DFT results

reduced-density amorphous InGaZnO4 (ρ = 5.24 g cm⁻³), O atom (bonded to 1 In and 3 Zn; 3.22 Å from the defect) at interstitial H (charge +1; as a hydroxyl; nearest metals In at 2.6 Å, In at 2.7 Å, In at 2.7 Å, Zn at 2.7 Å and Zn at 3.6 Å) / LAK on r²SCAN geometries (remark: such values missed their lab check; a learned potential made the glass; the sign means little, as η is near 1) / electric quadrupole coupling constant C_Q of the O-17 nucleus 1.22 MHz
gaseous (tert-butylimido)tris(diethylamido)tantalum (Ta(NtBu)(NEt2)3), Ta atom (bonded to 4 N), isolated molecule / RPBE ΔSCF on r²SCAN+rVV10 geometries (remark: its lab check passed, but lacked some of these elements; less sure for a transition metal in a compound) / ΔBE(Ta 4f7/2) vs. gas-phase TaCl5 (reference Ta bonded to 5 Cl) -4.82 eV